crystal  symmetry  system  theory  remark  result
H-passivated Ge(110) slab, one H per top Ge atom, with 1.5 HCl per square nanometre adsorbed on it  -  reaction HCl(g) → HCl(surface, split or whole), in-plane supercell area: 1.36 nm2  (RPA+rSE)@PBEsol//r2SCAN+rVV10  r2SCAN+rVV10 missed its lab check on metals; a rebuilt layer, which a real surface needn't reach  mean energy of reaction for building up this coverage from zero -0.34 eV
reactant-side complex (gas-phase protolysis, RhClF2 + HF → RhF3 + HCl)  -  triplet spin state  ωB97M-V//ωB97X-D3(BJ)  not checked against measurements  enthalpy change from the free reactants at 298 K -54.3 kJ/mol
reactant adduct in the vapor-phase ligand-exchange step ScHBr2 + SiH4 → ScH2Br + SiH3Br  -  singlet spin state  ωB97M-V//ωB97X-D3(BJ)  not checked against measurements  enthalpy change from the free reactants at 298 K -35.3 kJ/mol
amorphous In-Ga mixed oxide with a molar In-to-Ga ratio of 3:1  -  In atom (bonded to 5 O; to 6 O without the defect; 2.88 Å from the defect) at interstitial H (charge -1; as H on metal; nearest metals In at 1.8 Å, In at 1.9 Å, In at 2.9 Å, In at 3.2 Å and In at 3.3 Å)  r²SCAN  such values missed their lab check, which had only other elements; a learned potential made the glass; usually not the lowest form at this charge  ¹¹⁵In quadrupole coupling C_Q (eQV_zz/h) -198 MHz; η (EFG) 0.86
InGaZnO4 quenched into the amorphous state at 3 K ps⁻¹  -  H atom (of a hydroxyl; nearest O at 1.018 and 1.54 Å; its O has Ga at 1.89 Å (which has 4 O), Zn at 2.03 Å (4 O), Zn at 2.13 Å (5 O)) at interstitial H (charge +1; as a hydroxyl; nearest metals Ga at 2.2 Å, Zn at 2.4 Å, Zn at 2.4 Å, Zn at 2.5 Å and In at 2.7 Å)  LAK on r2SCAN geometries  such values missed their lab check, which had only other elements; a learned potential made the glass  C_Q (e²qQ/h) of ²H 0.144 MHz; η (EFG) 0.12
interstitial H in amorphous In-Mg oxide (In:Mg = 5:1)  -  -  HISS  a learned potential made the glass; not checked against measurements; some of its traps are shallow in r2SCAN, and may ionise in a larger cell  transition energy E(+1/-1), standard deviation over sites 0.22 eV; site-to-site variation (standard deviation) of the +1/-1 level, after any energetically favorable hop at each charge 0.21 eV
F on O's site in amorphous In-Ga-Zn oxide (In:Ga:Zn = 2:1:3)  -  at an O site originally bonded to Zn at 1.89 Å, In at 2.05 Å, In at 2.12 Å  DD-PBE0  a learned potential made the glass; not checked against measurements; one site in one model  Fermi level, counted upwards from the conduction band minimum, at which the ion takes two electrons and parts into a neutral O vacancy and a distant ion (charge +1) 0.65 eV
amorphous Si3N4 with 4.3 NH2 and 4.3 NH per nm²  -  band of the symmetric N-H stretch of NH2 bonded to Si (the lower in wavenumber of 2 such; one mode per cell) at the reacting site after the step N-H* + SiMe3(NMe2) → N-SiMe3* + HNMe2, 1.2 nm² cell  r2SCAN+rVV10  not checked against measurements; one small patch, and a learned potential made the glass; the product may have lower forms  out-of-plane IR intensity per cell 1.3 km/mol
MgZnO2  Pmc21  Sn on Mg's site, an ordered alloy  HSE06  a charge may not be stable  300 K emission peak width (FWHM) for capture of a VBM hole by the +1 charge state 0.63 eV
overall reaction HfI4(g) + 4 SiH4(g) = HfSi2(s) + 2 SiI2(g) + 8 H2(g)  -  -  RPBE//rev-vdW-DF2  this method missed its lab check, putting depositions too far uphill  ΔE_el for the reaction 3.32 eV; ΔG_rxn (200 °C, each gas at 1 bar) 0.26 eV; ΔG_rxn (300 °C, each gas at 1 bar) -0.31 eV; ΔG_rxn (400 °C, each gas at 1 bar) -0.90 eV
gaseous WF6(thf)  -  name: hexafluoro(tetrahydrofuran)tungsten  binary-encounter-Bethe (BEB) theory on G0W0 levels//ωB97X-D3(BJ)  not checked against measurements  total electron-impact ionization cross section at the peak 22.9 Å²; electron energy at which the ionization cross section peaks 98 eV
4H-SiC  P63mc  phosphorus-vacancy pair (P_Si–V_Si), minimum-energy configuration at every charge state  r²SCAN  the spin is unsure; not checked against measurements  algebraically smallest eigenvalue of P_ij, the elastic dipole tensor, in the 0 charge state (positive if the crystal expands) -1.6 eV; median of the three elastic dipole tensor eigenvalues for the defect with charge 0 (positive when the crystal tends to expand) -0.2 eV; largest eigenvalue of the defect force-dipole tensor at charge 0 (positive when the defect expands the lattice) 1.1 eV
amorphous In-Zn mixed oxide with a molar In-to-Zn ratio of 1:3  -  Zn atom (bonded to 4 O; 3.43 Å from the defect) at an O vacancy with one H 3.7 Å away (charge -1; as H on metal; the missing O was bonded to 4 Zn; the metals nearest to the vacant site are Zn at 1.3 Å, Zn at 1.7 Å, Zn at 1.7 Å, Zn at 2.8 Å and In at 3.3 Å)  r²SCAN  not checked against measurements; a learned potential made the glass; it may ionize in a larger cell; metals trap two of the electrons, and in HSE06 such forms are almost never as stable as charge +1; includes a lasting rearrangement of the glass; without the cell's charged background, about 0.2 eV higher per unit of positive charge; with the core hole its sign may differ  initial-state Zn 1s core-level shift (CLS) from the mean Zn binding energy in the defect-free film 0.27 eV; ΔE_B(Zn 1s, initial state) with respect to the same site in the defect-free cell 0.04 eV
a-Ga2O3  -  O atom (bonded to 3 Ga; 3.28 Å from the defect) at an O vacancy (charge +2; the missing O was bonded to 4 Ga; nearest metals Ga at 2.1 Å, Ga at 2.2 Å, Ga at 2.3 Å, Ga at 2.5 Å and Ga at 3.4 Å)  LAK on r2SCAN geometries  such values missed their lab check; a learned potential made the glass; the sign means little, as η is near 1  ¹⁷O C_Q 5.05 MHz
metathesis reaction MoH(O)2Cl + BH3 → MoH2(O)2 + BH2Cl in the gas phase  -  -  collision-limit rate theory on PW6B95-D3(BJ)//ωB97X-D3(BJ)  not checked against measurements; no saddle was found, and the real rate may be far lower; the pair may be trapped as a complex  log10 k_∞ at 100 °C (upper limit, k_∞ in cm³ molecule⁻¹ s⁻¹) -16.3; log10 k_∞ at 200 °C (upper limit, k_∞ in cm³ molecule⁻¹ s⁻¹) -14.7; log10 k_∞ at 300 °C (upper limit, k_∞ in cm³ molecule⁻¹ s⁻¹) -13.7; log10 k_∞ at 400 °C (upper limit, k_∞ in cm³ molecule⁻¹ s⁻¹) -13.0
monoclinic HfO2  -  aluminum-lutetium pair (Al_Hf–Lu_Hf), charge -1, spin 1/2, about C1 symmetry, nucleus: Al with 6 O at 1.85 to 2.16 Å, part of the defect, 1.89 Å from the atom with the most spin  PBEsol on HSE06 geometries  this charge is never the stable one; the isotropic part lacks core polarization  isotropic ²⁷Al HFCC -11.9 MHz; ²⁷Al anisotropic hyperfine constant b (A∥ = a + 2b) 0.77 MHz